We ran DFT-r2SCAN on the (0001) surface of BeO in P63/m (8.3 Å film) and found that its conduction band minimum below the vacuum level is 1.2 eV. When BeO (P63mc) is measured, the electron affinity is 1.5 eV.
When the (100) surface of CdHg4S2Se3 in I-4m2 (6.4 Å film) is calculated with DFT-r2SCAN, the conduction band minimum below the vacuum level is 4.5 eV.
We ran HSEsol on orthorhombic AlNbO4(010) surface in #18 (slab thickness = 7.4 Å) and found that its conduction band minimum below the vacuum level is 3.7 eV.
When a 2D sheet of monoclinic ScTaO4 in #10 (3-layer slab) is calculated with HISS+SOC, the conduction band minimum below the vacuum level is 3.9 eV.
When tetragonal SrBe2N2(101) surface in #140 (slab thickness = 8.9 Å) is calculated with DFT-r2SCAN, the conduction band minimum below the vacuum level is 1.7 eV.
We ran DFT-HSE06 on a (101)-oriented slab of La3Ti2N6 (approximately 8 Å thick, indexed in the ordered unit cell, with V on the outermost Ti sites) and found that its conduction band minimum below the vacuum level is 3.0 eV.
When monoclinic Ga3P2As(010) surface in #9 (slab thickness = 17.5 Å) is calculated with DFT-PBEsol, the conduction band minimum below the vacuum level is 4.2 eV.
We ran DFT-HSE06 on the (001) surface of ThTlTe2Br in P21/m (9.1 Å film) and found that its conduction band minimum below the vacuum level is 3.8 eV.
We ran DFT-r2SCAN on tetragonal Li2MgTiO4(100) surface in #119 (slab thickness = 4.0 Å) and found that its conduction band minimum below the vacuum level is 1.9 eV.
We ran DFT-r2SCAN on orthorhombic Pb2SSe(100) surface in #31 (slab thickness = 6.4 Å) and found that its conduction band minimum below the vacuum level is 3.8 eV.
We ran revTPSS on the (11-20) surface of MgPbSnSe3 in P3m1 (8.3 Å film) and found that its conduction band minimum below the vacuum level is 3.4 eV.
When orthorhombic Al2GeO5(001) surface in #63 (slab thickness = 14.2 Å) is calculated with DFT-HSE06, the conduction band minimum below the vacuum level is 3.9 eV.
We ran r2SCAN+rVV10 on trigonal TlNO2(10-10) surface in #152 (slab thickness = 11.1 Å) and found that its conduction band minimum below the vacuum level is 3.4 eV.
We ran DFT-PBEsol on cubic CaSnF6(001) surface in #225 (slab thickness = 8.4 Å) and found that its conduction band minimum below the vacuum level is 4.1 eV.
We ran N12-SX on tetragonal K4AgCl5(100) surface in #79 (slab thickness = 19.1 Å) and found that its conduction band minimum below the vacuum level is 1.7 eV.
When the (11-20) surface of BaCo2F6 in P-31m (10.6 Å film) is calculated with HISS, the conduction band minimum below the vacuum level is 1.6 eV.
We ran DFT-HSE06 on orthorhombic Sr2SiO4(010) surface in #70 (slab thickness = 7.6 Å) and found that its conduction band minimum below the vacuum level is 2.3 eV.
We ran vdW-DF2 on monoclinic In2Ga3As3Sb2(010) surface in #8 (slab thickness = 4.2 Å) and found that its conduction band minimum below the vacuum level is 4.1 eV.
When orthorhombic Ge3Si(010) surface in #26 (20.6 Å film with H-terminated surfaces) is calculated with TPSS, the conduction band minimum below the vacuum level is 3.7 eV.
When the (010) surface of In3AsS3 in Cm (4.0 Å film) is calculated with DFT-PBEsol (remark: doubtful), the conduction band minimum below the vacuum level is 4.3 eV.
We ran r2SCAN+D3(BJ) on orthorhombic Fr2Se3(110) surface in #36 (slab thickness = 13.0 Å) and found that its conduction band minimum below the vacuum level is 2.5 eV.
We ran HISS on the (11-20) surface of Pb2CdSeTe2 in P3m1 (6.6 Å film) and found that its conduction band minimum below the vacuum level is 4.1 eV.
We ran DFT-HSE06 on tetragonal AgBiOSe(101) surface in #129 (slab thickness = 3.7 Å) and found that its conduction band minimum below the vacuum level is 3.1 eV.
We ran HISS on L21 TaCo2Al(110) surface (slab thickness = 4.2 Å) (remark: doubtful) and found that its conduction band minimum below the vacuum level is 4.8 eV.